{"formula": "zirconium", "sg": "P63/mmc, No. 194", "case": "point defect C_{i}, ground-state configuration, C adjacent to 6 Zr", "xc": "r2SCAN meta-GGA", "d_min(C-Zr) [Å]": 2.27, "shortest distance from C to any Zr site of the undistorted host lattice [Å]": 2.27}